First-principles data

SrAg2Al2 [I4/mmm], (100) surface, 8.7 Å film
functional: r2SCAN+SOC
remark: doubtful: it includes the strain energy of another functional's geometry
surface energy σ: 1.0 J/m^2

SnGa$_6$(101) surface [P4/nbm], d$_{slab}$ = 9.4 Å
functional: WC
remark: doubtful: it includes the strain energy of another functional's geometry
surface energy σ: 0.6 J/m^2

PuOF(100) surface [P4/nmm], d$_{slab}$ = 9.8 Å
functional: DFT (r2SCAN)
remark: doubtful: it includes the strain energy of another functional's geometry
surface energy σ: 0.6 J/m^2

Pd$_3$Pt(11$\bar{2}$0) surface [P$\bar{6}$m2], d$_{slab}$ = 6.8 Å
functional: DFT (r2SCAN)
surface energy σ: 1.8 J/m^2

Ti5MoC6 [C2/m], (010) surface, 4.6 Å film
functional: DFT-PBEsol
surface energy σ: 3.8 J/m^2

TiMoAl2 [Imm2], (010) surface, 12.6 Å film
functional: OFR2
remark: doubtful: it includes the strain energy of another functional's geometry
surface energy σ: 2.0 J/m^2

AlInAsSb(110) surface [Pmn2$_1$], d$_{slab}$ = 3.7 Å
functional: hybrid DFT (HSE06)
surface energy σ: 0.4 J/m^2

PdCaGe(010) surface [P2$_1$/c], d$_{slab}$ = 5.7 Å
functional: DFT (r2SCAN)
surface energy σ: 1.1 J/m^2

Tl$_2$GeF$_6$(110) surface [Fm$\bar{3}$m], d$_{slab}$ = 6.0 Å
functional: DFT (r2SCAN)
surface energy σ: 0.1 J/m^2

KMnO₄ (permanganate of potash) [Pnma], (001) facet, 7.4 Å thick
functional: LDA+U
remark: doubtful: it includes the strain energy of another functional's geometry
surface energy σ: 0.2 J/m^2

Mo$_2$TaN$_3$(10$\bar{1}$0) surface [P$\bar{3}$1m], d$_{slab}$ = 8.6 Å
functional: DFT-PBEsol
surface energy σ: 2.8 J/m^2

SnMgSr$_2$(110) surface [Fm$\bar{3}$m], d$_{slab}$ = 14.2 Å
functional: DFT (r2SCAN)
surface energy σ: 0.5 J/m^2

Li5CuO4 [C2/m], (100) surface, 8.9 Å film
functional: DFT-PBEsol
surface energy σ: 1.5 J/m^2

AlZnNi$_4$Zr$_2$(10$\bar{1}$0) surface [P$\bar{3}$m1], d$_{slab}$ = 14.1 Å
functional: DFT (r2SCAN)
surface energy σ: 2.4 J/m^2

Cu4Al [P-3m1], (10-11) surface, 9.0 Å film
functional: DFT-PBEsol
surface energy σ: 1.5 J/m^2

In$_3$Zn$_2$(100) surface [P4/mbm], d$_{slab}$ = 7.2 Å
functional: DFT (r2SCAN)
surface energy σ: 0.4 J/m^2